Calculations on Ga3Li8 in No. 166 with DFT (r2SCAN) yield a mean atomic volume of 15.7 Å3/atom.